At the GGA-PBEsol level, BaBeO4Si (No. 8) shows an E_f of -3.01 eV atom⁻¹.
At the WC level, AlCOY (No. 186) shows an E_f of -1.71 eV atom⁻¹.